YSeS (space group No. 8)
functional: PBEsol
transverse speed of sound in a polycrystal: 2.371 km/s
elastic Debye temperature: 275.0 K

Hg2Cd3Te5 (space group R3m), +2% biaxial strain in the (11-20) plane, other dimensions held
functional: Stillinger-Weber (force field)
energy relative to the unstrained cell: 8.039 meV/atom
mean in-plane stress, positive in tension: 1.837 GPa

MnHgCl2 (space group C2/m)
functional: r2SCAN
largest spin moment on one atom: 4.490 μB

BaSb₃ (space group No. 14)
functional: SevenNet-0 (machine-learned potential)
energy of formation: -0.56 eV per atom